First-principles data

PET-OMat-S (machine-learned potential) gives Sr2ZrTiO6 in I4/m (+3% biaxial strain in the (110) plane) an energy relative to the unstrained cell of 23.30 meV/atom and a mean in-plane stress, positive in tension of 8.938 GPa. CHGNet 0.3.0 (machine-learned potential) predicts that ordered Mg$_{0.5}$Zn$_{0.5}$O in R$\bar{3}$m, #166 (-1.2% (0001) biaxial strain) has an energy relative to the unstrained cell of 2.574 meV/atom and a mean in-plane stress, positive in tension of -3.495 GPa.